Computed values

[r2SCAN meta-GGA] CaWO4 (C2/m), (010) surface: surface energy σ = 0.36 J/m2
[r2SCAN meta-GGA] (20-1) BeAl4Te7 surface (P2_1): surface energy σ = 0.26 J/m2
[r2SCAN+rVV10] (10-1) Ag2Te17 surface (C2) (remark: may be polar): surface energy σ = 0.30 J/m2
[r2SCAN meta-GGA] (11-20) MgSi10C10 surface (P3m1): surface energy σ = 2.78 J/m2
[DFT (PBEsol)] wurtzite FeN (P63mc), (10-10) surface, no spin: surface energy σ = 1.21 J/m2
[r2SCAN meta-GGA] (130) LaTiO2N surface (I2_12_12_1): surface energy σ = 1.34 J/m2
[r2SCAN meta-GGA] (102) V3AlH surface (P4_2/mnm): surface energy σ = 2.27 J/m2
[r2SCAN+rVV10] In3GaS4 (Pm), (10-1) surface (remark: perhaps lowered by a distortion): surface energy σ = 0.64 J/m2
[r2SCAN meta-GGA] (211) Zr3Al3N surface (Fd-3m): surface energy σ = 1.82 J/m2
[r2SCAN meta-GGA] (113) Sc3Ru4Sn surface (P4/mmm): surface energy σ = 1.99 J/m2
[DFT (PBEsol)] (100) NaAuS surface (Ccc2) (remark: may be polar): surface energy σ = 0.45 J/m2
[r2SCAN meta-GGA] (001) orthorhombic CaMnO3 surface: surface energy σ = 1.36 J/m2
[r2SCAN meta-GGA] (201) Sr2Al surface (C2/m): surface energy σ = 0.43 J/m2
[r2SCAN+rVV10] (001) HgZn2Be7Te10 surface (P-4m2): surface energy σ = 0.50 J/m2
[r2SCAN+rVV10] CdIn2SnP4 (I-4), (110) surface (remark: may be polar): surface energy σ = 0.88 J/m2
[r2SCAN meta-GGA] (100) Ba3Tb4O9 surface (P2_1), another cut (remark: perhaps lowered by a distortion): surface energy σ = 0.89 J/m2